Hf2N2O (C2/c), -3% biaxial strain in the (001) plane, other dimensions held by DFT-HSE06 => calculated minimum vertical band gap 3.265 eV